Simulation summary

crystal, system, theory, quadrupole coupling eQVzz/h of ⁶⁹Ga [MHz], net spin on the atom (in its Voronoi cell) [electrons]
GaN (gallium nitride), "interstitial W atom (W(i)), charge +1, spin 1/2, about Cs symmetry, nucleus: Ga with 4 N at 1.88 to 1.96 Å, 3.51 Å from the atom with the most spin", PBEsol on HSE06 geometries, 15.4, 0.006